r2SCAN gives CaEuTh2P4 (R-3m) a formation energy of -1.7 eV per atom. r2SCAN predicts that MnVMoO6 (P1) has a formation energy of -2.2 eV per atom. HSEsol gives SrIn2P2 (P6_3/mmc) a calculated band gap of 1.1 eV. r2SCAN predicts that LuNiBC (P4/nmm) has a density of 9.38 g/cm³, a cohesive energy of 6.34 eV/atom and a states at Fermi level of 0.16 per eV per atom. r2SCAN+rVV10 predicts that Sr3CrSbO3 (P6_3/m) has a volume of 21 Å³ per atom. PBE gives MnP-type cobalt arsenide a formation energy of -0.3 eV per atom. Experiment gives it a formation enthalpy of -13.6 kcal/mol (CoP type, 298 K). PBEsol predicts that Li2PtH4 (P4/mmm) has a formation energy of -0.5 eV per atom. PBE predicts that NbMnAs (Pnma) has a bulk modulus of 170 GPa. r2SCAN predicts that lithium periodate (I4_1/a) has a formation energy of -0.7 eV per atom. r2SCAN gives CrO2(OH) (P1) a volume of 11 Å³ per atom. r2SCAN+U+rVV10 gives Co(OH)3 (P2_12_12_1) a net magnetic moment of 0.0 μB per atom. r2SCAN+U gives AlMoO4 (Cmmm) a density of 5.17 g/cm³. PBE gives K2NaCrF6 (Fm-3m) a largest atomic moment of 2.37 μB, a magnetisation of 0.00 T and a lead of parallel spins over the best other order of 0.0 meV per magnetic atom. r2SCAN predicts that KV(SO4)2 (R-3) has a density of 2.97 g/cm³, an energy above competing phases of -49 meV/atom and a cohesive energy of 4.76 eV/atom. r2SCAN+rVV10 gives PaTcP (P6_3/mmc) a net magnetic moment of 0.0 μB per atom. r2SCAN+rVV10 gives Tl2SnTe2 (P1) (no spin) a volume of 33 Å³ per atom. a study of an altermagnet's splitting in HSE06 (with r2SCAN+U+rVV10's k-mesh correction) gives ordered MnI1.5Cl0.5 (C2) a mean altermagnetic splitting in HSE06 of 0.073 eV. rev-vdW-DF2 gives lithium difluorophosphate (P-42_1m) a formation energy of -1.9 eV per atom. r2SCAN predicts that calcium carbide (C2/m) has a density of 2.18 g/cm³ and a cohesive energy of 5.89 eV/atom. In the lab, CaC2 (tetragonal, I4/mmm) shows a density of 2.22 g/cm³ (298 K). r2SCAN predicts that MoSI (P-1) has a formation energy of -0.6 eV per atom. r2SCAN+rVV10 predicts that SrHgSiS4 (Ama2) has a formation energy of -1.2 eV per atom. PBE predicts that CaAuGa (Pnma) has a formation energy of -0.7 eV per atom. HSE06 gives HfO(OH)Cl (C2/m) a formation energy of -2.4 eV per atom. r2SCAN predicts that YRe2B2 (Fddd) (no spin) has a density of 10.78 g/cm³, a cohesive energy of 6.64 eV/atom and a states at Fermi level of 0.46 per eV per atom. HSEsol gives Cs2LaBr5 (Pnma) a calculated band gap of 5.4 eV. r2SCAN predicts that CaReO3 (R-3c) has a formation energy of -2.3 eV per atom. PBE+U predicts that Co3O2(BO3) (P2/m) has a formation energy of -1.6 eV per atom. r2SCAN+U predicts that zinc cobaltite (I-4) has a density of 4.48 g/cm³ and an energy above competing phases of 277 meV/atom. r2SCAN gives Gd3Ni3IrGa2 (Imma) (remark: the magnetic order is undecided) a largest atomic moment of 7.14 μB, a magnetisation of 1.66 T, a size of the spin polarisation at Fermi level of 6 % and a lead of parallel spins over the best other order of 2 meV per magnetic atom. r2SCAN predicts that YZnGe (P63/mmc) has a density of 6.22 g/cm³, an energy above competing phases of 35 meV/atom, a cohesive energy of 3.90 eV/atom and a states at Fermi level of 0.44 per eV per atom. r2SCAN predicts that AgIrF6 (P4_2/mcm) has a largest atomic moment of 0.89 μB, a magnetisation of 0.00 T and a lead of parallel spins over the best other order of -1 meV per magnetic atom. the learned potential PET-OMATPES, at its own relaxed structure and not DFT's gives U3Ni12Pd8B6 (Fm-3m) a volume in a learned potential, at its own relaxed structure of 12.18 Å³ per atom, a formation energy in a learned potential, at its own relaxed structures of -0.273 eV per atom and an energy above rivals in a learned potential, at its own relaxed structures of 169 meV per atom.